amorphous HfO2 with 6.7 OH per nm², reaction O-H* + SiH3Cl → O-SiH3* + HCl, 1.19 nm² cell | r2SCAN+rVV10 (remark: not checked against measurements; one patch of a glass that a learned potential made) | ΔE_rxn (separated reactants → separated products, surface annealed) -0.30 eV